Calculated properties

rhombohedral Mg6SeTe5 [R3, #146] by PBEsol (remark: without LO-TO splitting) -> highest Γ-point phonon frequency 276 cm⁻¹
CrB-type GeY [Cmcm, #63] by optB88-vdW (remark: without LO-TO splitting) -> highest Γ-point phonon frequency 200 cm⁻¹